{"formula": "tetragonal Mg₂ZrPd", "sg": "P4/mmm, no. 123", "xc": "mBEEF", "E_f [eV atom⁻¹]": -0.37}
{"formula": "orthorhombic Y₂PdNiAl₄", "sg": "Amm2, no. 38", "xc": "OFR2", "remark": "doubtful: it includes the strain energy of another functional's geometry", "E_f [eV atom⁻¹]": -0.74}
{"formula": "ZrAu", "sg": "P4/nmm", "xc": "HSE06", "remark": "doubtful: it includes the strain energy of another functional's geometry", "E_f [eV atom⁻¹]": -0.58}
{"formula": "In2PbCl6", "sg": "R3", "xc": "PBEsol", "E_f [eV atom⁻¹]": -1.09}
{"formula": "tetragonal HfTi₃", "sg": "P4/mmm, no. 123", "xc": "OFR2", "E_f [eV atom⁻¹]": 0.09}
{"formula": "orthorhombic Ti₄PtAg", "sg": "Cmmm, no. 65", "xc": "r2SCAN", "E_f [eV atom⁻¹]": -0.38}
{"formula": "tetragonal LiAg₄H₅", "sg": "I4/m, no. 87", "xc": "HSE06", "E_f [eV atom⁻¹]": 0.14}
{"formula": "rhombohedral Ta₃Nb₃Pt₂", "sg": "R32, no. 155", "xc": "BLYP", "remark": "doubtful: it includes the strain energy of another functional's geometry", "E_f [eV atom⁻¹]": -0.38}